Calculated properties

| formula | space group | case | functional | remark | result |
|---|---|---|---|---|---|
| Na2MnP2O7 | P-1 | Ag substituting for Na (5-fold site), 1 in 8 | HSE03 | - | calculated largest eigenvalue gap in the neighborhood of the Fermi level 4.299 eV; calculated occupied-unoccupied gap 4.299 eV; net magnetic moment of the simulation cell (spin only) 20 μB; largest local spin magnetic moment μ_spin 4.472 μB |
| LaAu2In | P63/mmc | - | r²SCAN+D4+SOC | doubtful: it includes the strain energy of another functional's geometry | heat of formation -0.8 eV atom⁻¹ |
| tetragonal Mn3Co5Ni2 | P4/mmm, #123 | (1 1 0) facet, 6.9 Å film | r2SCAN | not the ground state | magnetic moment 2.2 μB/atom |
| orthorhombic HfZr2N | Cmc21, #36 | (1 0 0) facet, 4.8 Å film | r2SCAN | - | mean nearest-neighbour distance 2.128 angstrom; film thickness t from the outermost nuclear positions 3.093 angstrom; min. internuclear distance 2.021 angstrom |
| Zr5TaZn4 | P4/mmm | neutral Ta-on-Zn antisite (next to 6 Zn and 8 Zr), 40-atom cell, from the pure elements | PBEsol | - | defect formation enthalpy ΔHf 0.8 eV |
| monoclinic FrAgF5 | C2/m, #12 | - | PET-MAD-S 1.6 (machine-learned potential) | - | lowest optical phonon frequency at Γ (imaginary shown as negative) -25.80 cm-1 |
| orthorhombic BaAg5Ga2 | Immm, #71 | (0 1 0) facet, 7.5 Å film | HSE06 | doubtful | density of states within about 0.2 eV of the Fermi energy 0.374 states/eV per atom |
| monoclinic FeIrPt6 | C2/m, #12 | - | HISS | - | density of states within about 0.4 eV of the Fermi energy 0.410 states/eV per atom; spin polarization ratio near the Fermi energy -4.92 %; largest local spin magnetic moment μ_spin 3.887 μB |
| trigonal TaMo2 | P-3m1, #164 | substitutional rhenium on the molybdenum site (next to 2 Mo and 6 Ta), 1 in 24 | vdW-DF3-opt1 | - | density of states within about 0.4 eV of the Fermi energy 0.560 states/eV per atom |
| ZnAlAsS | Cm | - | PBEsol | - | incompressibility 72 GPa |
| tetragonal BPSe4 | I-4, #82 | neutral interstitial hydrogen, 30-atom cell | HLE17 | - | net magnetic moment of the simulation cell (spin only) 1 μB; largest local spin magnetic moment μ_spin 0.235 μB |
| Gd2CuS2Te2O14 | P-1 | neutral O vacancy (site 3 of 7), 42-atom cell | HSE06 | - | calculated occupied-unoccupied gap 3.637 eV; net magnetic moment of the simulation cell (spin only) 30 μB; largest local spin magnetic moment μ_spin 6.936 μB |
| alpha-Pt2Si | - | - | optB86b-vdW | - | density of states within about 0.4 eV of the Fermi energy 0.284 states/eV per atom |
| tetragonal Y2TaPd9 | P4/mmm, #123 | neutral interstitial boron, 24-atom cell, from the pure elements | HSE06 | doubtful: it includes the strain energy of another functional's geometry | defect formation enthalpy ΔHf 0.5 eV |
| tetragonal La8SiSb5 | I-4, #82 | neutral native lanthanum interstitial, 28-atom cell, from the pure elements | r²SCAN+SOC | doubtful: it includes the strain energy of another functional's geometry | defect formation enthalpy ΔHf 2.2 eV |
| Ba2MgS2I2 | I4/mmm | - | WC | doubtful: it includes the strain energy of another functional's geometry | heat of formation -2.1 eV atom⁻¹ |